Simulation summary

r2SCAN+rVV10 gives the W_Hf defect near the amorphous HfO2/1L WSe2 interface (within a-HfO2, 5.9 Å beyond interface 1, first shell of 7 O) (remark: one site in one model; shallow levels aren't counted) an energetically favoured charge state with the Fermi level at the valence-band maximum of single-layer WSe2 of 2 e and a charge state with the lowest formation energy for EF at the CBM of ML WSe2 of 0.00 e.